First-principles data

r2SCAN+rVV10//rev-vdW-DF2 run on the reaction acac* → CH3C(O)CHC(CH2)O* + H* on Ru(0001), acac: acetylacetonate (remark: not checked against measurements) finished: energy change of the surface reaction, each species adsorbed on its own = -0.72 eV